{"compound": "H-covered Si(001)-2×1", "system": "reaction SnCl2(g) + H* → SnHCl2* (insertion in a surface bond) at a surface Ge atom next to Ge, 2.36 nm² cell", "method": "transition-state theory on rev-vdW-DF2//r²SCAN+rVV10", "remark": "not checked against measurements", "log10 surface reaction rate constant (s⁻¹, from the adsorbed state, 800 °C)": 6.7, "log10 surface reaction rate constant (s⁻¹, from the adsorbed state, 1000 °C)": 7.7}
{"compound": "α-cristobalite SiO2(101) with 4.9 single silanols per nm²", "system": "reaction O-GaEt2* + H2O → O-GaEt(OH)* + C2H6 (co-reactant's ligand exchange; following O-H* + GaEt3 → O-GaEt2* + C2H6; the grafted Ga is bonded to one O and one OH of the surface), 1.63 nm² cell", "method": "transition-state theory on ωB97M-V//r²SCAN+rVV10", "remark": "r2SCAN+rVV10 missed its lab check on barriers", "log10 k_ads→TS (k in s⁻¹) at 300 °C": 0.8, "log10 k_ads→TS (k in s⁻¹) at 400 °C": 2.4}
{"compound": "(001)-(2×1) surface of Si, clean away from the reaction site", "system": "reaction F* + H* → HF(g) (recombinative desorption) at neighbouring atoms of two dimers in one row (Si-F and Si-H), slab model with a 2.36 nm² lateral cell", "method": "transition-state theory on r²SCAN+rVV10", "remark": "this method missed its lab check on barriers; the products lie above the transition state", "log10 of the rate coefficient for crossing the barrier, in s⁻¹, at 400 °C": -8.1, "log10 of the rate coefficient for crossing the barrier, in s⁻¹, at 600 °C": -3.2, "log10 of the rate coefficient for crossing the barrier, in s⁻¹, at 800 °C": -0.2, "log10 of the rate coefficient for crossing the barrier, in s⁻¹, at 1000 °C": 1.9}
{"compound": "β-Si3N4(0001) surface with 6.0 NH2/nm² and 6.0 NH/nm²", "system": "reaction N-H* + AlMe2(OiPr) → N-AlMe2* + iPrOH (first ligand exchange), simulation box cross-sectional area: 1.50 nm2", "method": "transition-state theory on HSE06-D3(BJ)//r²SCAN+rVV10", "remark": "r2SCAN+rVV10 missed its lab check on barriers; the products lie above the transition state", "log10 surface reaction rate constant (s⁻¹, from the adsorbed state, 100 °C)": -0.8, "log10 surface reaction rate constant (s⁻¹, from the adsorbed state, 200 °C)": 2.1, "log10 surface reaction rate constant (s⁻¹, from the adsorbed state, 300 °C)": 4.0, "log10 surface reaction rate constant (s⁻¹, from the adsorbed state, 400 °C)": 5.3}
{"compound": "clean Si(001)-2x1", "system": "reaction AsH3(g) → AsH2* + H* (dissociative adsorption; AsH2 goes to the Si atom and H to the C atom) at the two atoms of one dimer (bare Si and bare C), slab model with a 2.36 nm² lateral cell", "method": "transition-state theory on rev-vdW-DF2//r²SCAN+rVV10", "remark": "r2SCAN+rVV10 missed its lab check on barriers", "log10 k_ads→TS (k in s⁻¹) at 800 °C": 10.3, "log10 k_ads→TS (k in s⁻¹) at 1000 °C": 10.7}
{"compound": "hydroxylated alpha-Al2O3 (0001) surface with 15.3 bridging OH groups per square nanometre", "system": "reaction O-H* + O-Zr(NMe2)3* → (O)2Zr(NMe2)2* + HNMe2 (later ligand exchange; following O-H* + Zr(NMe2)4 → O-Zr(NMe2)3* + HNMe2; the grafted Zr is bonded to one O and two OH of the surface), slab model with a 1.37 nm² lateral cell", "method": "transition-state theory on r²SCAN+rVV10", "remark": "this method missed its lab check on barriers; the products lie above the transition state", "log10 of the rate coefficient for crossing the barrier, in s⁻¹, at 100 °C": 11.9, "log10 of the rate coefficient for crossing the barrier, in s⁻¹, at 200 °C": 12.1, "log10 of the rate coefficient for crossing the barrier, in s⁻¹, at 300 °C": 12.1, "log10 of the rate coefficient for crossing the barrier, in s⁻¹, at 400 °C": 12.2}
{"compound": "H-covered Ge(001)-2×1, strained by +1.5% in its plane", "system": "reaction H* + H* → H2(g) (recombinative desorption) with one atom from each of two neighbouring top atoms that aren't dimerised (GeH-H and GeH-H), 2.64 nm² cell", "method": "transition-state theory on rev-vdW-DF2//r²SCAN+rVV10", "remark": "r2SCAN+rVV10 missed its lab check on barriers; a lower path may exist", "log10 of the rate coefficient for crossing the barrier, in s⁻¹, at 300 °C": -0.1, "log10 of the rate coefficient for crossing the barrier, in s⁻¹, at 400 °C": 2.2, "log10 of the rate coefficient for crossing the barrier, in s⁻¹, at 500 °C": 4.0}
{"compound": "Ru(0001), with a quarter layer of O in hcp hollows (2×2)", "system": "reaction Ru(EtCp)2 → Ru(EtCp)* + EtCp* (dissociative adsorption), 1.01 nm² cell", "method": "transition-state theory on r²SCAN+rVV10", "remark": "this method missed its lab check on barriers", "log10 k_ads→TS (k in s⁻¹) at 100 °C": -0.9, "log10 k_ads→TS (k in s⁻¹) at 200 °C": 2.0, "log10 k_ads→TS (k in s⁻¹) at 300 °C": 3.9, "log10 k_ads→TS (k in s⁻¹) at 400 °C": 5.2}